Simulation summary

At the PBEsol on r²SCAN+rVV10 geometries level, a vacuum-separated ZrO2 (110) slab containing 6 cation planes and constructed from the tetragonal structure (space group P42/nmc) (indexed on a 3.6 × 3.6 × 5.2 Å cell, at -1.5% biaxial strain, bare) (remark: not checked against measurements) shows an energy of the corresponding bulk at the same strain with respect to unstrained monoclinic (P21/c) bulk of 89.3 meV per cation. According to r²SCAN+rVV10, a vacuum-separated HfO2 (101) slab containing 5 cation planes and constructed from the tetragonal structure (space group P42/nmc) (indexed on a 3.6 × 3.6 × 5.2 Å cell, at +3% biaxial strain, bare, held to its symmetry) (remark: not checked against measurements) has an energy of the corresponding bulk at the same strain with respect to unstrained monoclinic (P21/c) bulk of 168.6 meV per cation. According to HSE06 on r²SCAN+rVV10 geometries, an antipolar Pbca Hf0.5Zr0.5O2 (100) slab in vacuum (6 cation layers) (indexed on a 10.0 × 5.2 × 5.1 Å cell, Hf and Zr in alternate planes, at -3% biaxial strain, bare) (remark: not checked against measurements) has an energy of the corresponding bulk at the same strain with respect to unstrained monoclinic (P21/c) bulk of 137.2 meV per cation.